SOGGA11 run on Ta2NbW9 in Immm, orthorhombic finished: N(E) within ~0.4 eV of EF = 0.429 states/eV per atom
rev-vdW-DF2 run on BaCaGa2Si2 in P6_3/mmc, hexagonal, point defect Si_Ga[0], 36-atom simulation cell finished: N(E) within ~0.4 eV of EF = 0.373 states/eV per atom
r²SCAN run on MnPdTe2 in R3m, rhombohedral, point defect P_Te (next to 3 Mn and 1 Pd), substitution level 1/14 finished: N(E) within ~0.4 eV of EF = 0.473 states/eV per atom, spin polarization P close to the Fermi level = 22.98 %, cell spin magnetic moment = 25.51 μB, highest spin magnetic moment among all atomic sites = 4.158 μB
GGA-PBEsol run on BaPt4In6 in I-42m, tetragonal finished: N(E) within ~0.4 eV of EF = 0.360 states/eV per atom, G_Hill = 50.63 GPa, E_Hill = 130.2 GPa, C11 = 177.0 GPa, C12 = 53.86 GPa, C13 = 66.91 GPa
DFT-LDA run on VPt12Pd3 in P4/mmm, tetragonal finished: N(E) within ~0.4 eV of EF = 1.333 states/eV per atom
GGA-PBEsol run on chrome carbide in Cmcm, orthorhombic finished: N(E) within ~0.4 eV of EF = 0.754 states/eV per atom
N12 run on Sr2Pt3AuSi4 in P-4m2, tetragonal, point defect Hg_Au, substitution level 1/4 finished: N(E) within ~0.4 eV of EF = 0.410 states/eV per atom
GGA-PBEsol run on BaSrMgIn in F-43m, cubic, point defect Zn_Mg, substitution level 1/8 finished: N(E) within ~0.4 eV of EF = 0.771 states/eV per atom
r²SCAN run on LaRh3Ga2 in P6/mmm, Sr substituting for La, 1 in 6 finished: N(E) within ~0.4 eV of EF = 0.479 states/eV per atom
HSE12s run on ZrTa4C5 in I4/mmm, neutral Ta vacancy (site 1 of 2), 50-atom cell finished: N(E) within ~0.4 eV of EF = 0.218 states/eV per atom
mBEEF run on Sc12SbAsSe10 in C2/m finished: N(E) within ~0.4 eV of EF = 0.581 states/eV per atom
mBEEF run on TiVN in Cmmm, orthorhombic finished: N(E) within ~0.4 eV of EF = 0.711 states/eV per atom
GGA-PBEsol run on Zr3Mn2Au in P4/mmm, tetragonal, point defect V_Zr[0] (14-fold site), 24-atom simulation cell finished: N(E) within ~0.4 eV of EF = 1.023 states/eV per atom, spin polarization P close to the Fermi level = -30.81 %, cell spin magnetic moment = 5.116 μB, highest spin magnetic moment among all atomic sites = 0.899 μB
HSE run on FeIrGa in P-62m, hexagonal finished: N(E) within ~0.4 eV of EF = 0.268 states/eV per atom, spin polarization P close to the Fermi level = -8.50 %, highest spin magnetic moment among all atomic sites = 3.502 μB
SOGGA run on Fe6B2Si in Immm, Mn substituting for Fe (10-fold site), 1 in 24 finished: N(E) within ~0.4 eV of EF = 0.909 states/eV per atom, spin polarization P close to the Fermi level = -29.65 %, cell spin magnetic moment = 42.07 μB, highest spin magnetic moment among all atomic sites = 2.254 μB
r²SCAN run on Fe3Co4 in R-3m, rhombohedral, point defect Mn_Co (site 2 of 2), substitution level 1/16 finished: N(E) within ~0.4 eV of EF = 0.480 states/eV per atom, spin polarization P close to the Fermi level = -47.15 %, cell spin magnetic moment = 65.5 μB, highest spin magnetic moment among all atomic sites = 3.288 μB
HSE run on Zr4NiCu in I422, tetragonal, point defect Hf_Zr, substitution level 1/16 (remark: doubtful: the cells may differ in a second way, such as a distortion that only some of them made, so their differences needn't come from the stated change) finished: N(E) within ~0.4 eV of EF = 0.784 states/eV per atom
r²SCAN+SOC run on BaInGa2Ge in C2, monoclinic, point defect Si_Ge, substitution level 1/5 finished: N(E) within ~0.4 eV of EF = 0.304 states/eV per atom
r²SCAN run on Y2CuNi3Ge4 in P-4m2, tetragonal finished: N(E) within ~0.4 eV of EF = 0.423 states/eV per atom
WC run on Sc3Hf5P8 in R-3m, rhombohedral finished: N(E) within ~0.4 eV of EF = 0.355 states/eV per atom
HSE run on PdPtSi2 in Pmn2_1, orthorhombic finished: N(E) within ~0.4 eV of EF = 0.199 states/eV per atom, G_Hill = 79.13 GPa, E_Hill = 207.4 GPa, maximum phonon frequency at Γ (simulation cell) = 410.1 cm^-1, Poisson's ratio (Voigt–Reuss–Hill average) = 0.311, longitudinal sound speed in the polycrystalline material = 5.356 km s⁻¹
rev-vdW-DF2 run on Ba2AuIn4Ge3 in P-4m2, tetragonal, point defect Hg_In (site 3 of 3), Hg doping level: 25% finished: N(E) within ~0.4 eV of EF = 0.446 states/eV per atom
r²SCAN run on Hf5Mo5Ge6 in P321, trigonal, point defect V_Mo[0] (13-fold site), 32-atom simulation cell finished: N(E) within ~0.4 eV of EF = 0.580 states/eV per atom
r²SCAN run on Y3Ir2Ga9 in C2/m, monoclinic, point defect O_i[0], 28-atom simulation cell finished: N(E) within ~0.4 eV of EF = 0.245 states/eV per atom